DFT results

KLi4Pb8 (space group I4/mmm); r2SCAN meta-GGA; V/N 27.5 Å³/atom